Within DD-r2SCAN, Cd on the Si site in low quartz (silicon(IV) oxide) (total magnetic moment 4 μB for q = +2 and 3 μB for q = +1, metastable configuration at q = +1) (remark: the same atoms are lower as another defect; the spin is unsure; such values missed their lab check) is found to have an emission bandwidth at 0 K for electron capture by a center of charge +2 of 0.60 eV.

nitrogen-doped polar orthorhombic HfO2 (space group Pca2_1), N on 6.25% of anion sites, compensating V_O on 3.12% of O sites (polarization flipped uniformly in a stress-free Hf32O58N4 cell, Pbcm route with oxygen moving to the other side of the cation planes) was studied in r2SCAN+rVV10 (remark: not checked against measurements), where its polarization switching barrier equals 199.4 meV per formula unit, its ΔE between final and initial polarization states, E_final − E_initial, with dopants kept on their original sites equals 19.0 meV per formula unit and its half of the polarisation reversal 2P_s along the c-axis equals 77.0 μC/cm².